{"compound": "Ta3NbAsSb3", "space_group": "Cm", "method": "PET-OMAD-S (machine-learned potential)", "average volume per atom [Å³ per atom]": 19.8}